DFT results

Within r²SCAN+rVV10, BaVSe3 (P2_1/m) is found to have a fully spin-polarised energy range at the top of the valence band of 0.13 eV and an E_CBM(opposite spin) − E_CBM of 0.49 eV. Sr6Cu(CN2)2N3 (P2_1/c) was studied in r2SCAN, where its ratio of bulk modulus to shear modulus equals 2.21, its speed of longitudinal sound waves equals 4.90 km/s, its transverse wave speed cT equals 2.60 km/s, its average acoustic velocity equals 2.91 km/s, its Debye temperature equals 334 K and its lower limit of lattice thermal conductivity equals 0.84 W/m-K.